Task: estimate the r²SCAN result for Cu₆SnWSe₄S₄ [Imm2] (remark: without LO-TO splitting).
Answer: maximum zone-center phonon frequency (no LO-TO splitting) 426 cm⁻¹

Task: estimate the r²SCAN result for Tl₂H₂I₃Br [Fmm2].
Answer: lowest zone-centre optic mode frequency (negative when imaginary) 19.25 cm⁻¹, mean high-frequency relative permittivity 4.767 and direction-averaged n(0) 2.183

Task: estimate the MACE-MPA-0+D3(BJ) (machine-learned potential) result for K₄NiP₂S₈ [P-1] (remark: without LO-TO splitting).
Answer: maximum zone-center phonon frequency (no LO-TO splitting) 569 cm⁻¹

Task: estimate the WC result for In₂TeS₅ [P1] (remark: doubtful).
Answer: direction-averaged hole mass m_h (harmonic mean) 2.160 m₀